Simulation summary

compound & space group & system & method & remark & result \\
\hline
CaAu2AgZn2 & P-3m1 & (11-20) surface, 8.9 Å film & GGA-PBEsol & - & surface energy per unit area 1.07 J/m² \\
(001) orthorhombic FeLuO$_3$ surface & Pnma & 10.1 Å slab & GGA-PBEsol & - & net magnetization 0.60 μB/atom \\
CuPt$_7$ & Fm$\bar{3}$m & Fe-on-Cu substitution, substitution level 1/4 & HSE & doubtful & average DOS within approximately ±0.4 eV of the Fermi level 0.641 states/eV per atom; net spin magnetisation per cell 15.81 Bohr magnetons \\
W$_7$Ti & P4/mmm & neutral O at an interstitial site, 32-site supercell & HSE & - & average DOS within approximately ±0.4 eV of the Fermi level 0.335 states/eV per atom \\